amorphous SiOCN network in which 11% of the atoms are hydrogen (simulation cell Si40O40N18C10H14), reaction Si-O + CH3OH → Si-OCH3 + H-O of one molecule with one Si-O bond, at one 1.63 Å bond picked for a low transition state, with the attacked Si bonded to 4 O, and the leaving O to 2 Si at an angle of 144° to the bond, at the transition state by r2SCAN+rVV10 (remark: the glass is a bond-switching model) => partial-Hessian imaginary frequency (remaining host atoms fixed) 807 cm^-1, distance between the attacked Si and the leaving O 1.93 Å, distance from the molecule-derived O to the attacked Si site 1.80 Å, distance between the attacking molecule's oxygen and the transferring hydrogen 1.24 Å, r(leaving O···transferred H) 1.19 Å
amorphous SiO2 with one OH group to six Si (modelled as Si36O75H6), reaction Si-O + H2S → Si-SH + H-O of one molecule with one Si-O bond, at one 1.63 Å bond picked for a low transition state, with the attacked Si bonded to 4 O, and the leaving O to 2 Si at an angle of 136° to the bond, at the transition state by r2SCAN+rVV10 (remark: the glass is a bond-switching model) => partial-Hessian imaginary frequency (remaining host atoms fixed) 810 cm^-1, distance between the attacked Si and the leaving O 1.83 Å, distance from the molecule-derived S to the attacked Si site 2.35 Å, distance between the attacking molecule's sulfur and the transferring hydrogen 1.54 Å, r(leaving O···transferred H) 1.31 Å